First-principles data

Compound	Symmetry	Case	Theory	Remark	Result
gallium selenide Ga2Se5	I4/m	substitutional tin on the gallium site (Sn_{Ga}), 1 out of 8	OFR2	doubtful: it includes the strain energy of another functional's geometry	substitution energy 1.45 eV
B2 VRu	Pm-3m	Au substituting for V, 1 in 16	r2SCAN-L	doubtful: it includes the strain energy of another functional's geometry	substitution energy 0.50 eV
Ga2S2Te	I41md	substitutional rhodium on the gallium site (Rh_{Ga}), 1 out of 16	HSE	-	substitution energy 1.82 eV
NpIrSn	P-62m	Si substituting for Sn, 1 in 9	DFT-LDA	doubtful: it includes the strain energy of another functional's geometry	substitution energy -0.51 eV
gold tin phosphide AuSn5P4	I4/mmm	-	GGA-PBEsol	-	volume 21.3 Å³ per atom
SbScSe	P4/nmm	(110) facet, slab thickness = 10.7 Å	r²SCAN	doubtful	work function 3.67 eV
CHf4N3	P-3m1	-	GGA-PBEsol	-	energy of formation -1.59 eV per atom
intermetallic Nb2W6Mo3	C2/m	(110) facet, slab thickness = 4.4 Å	GGA-PBEsol	-	work function 4.36 eV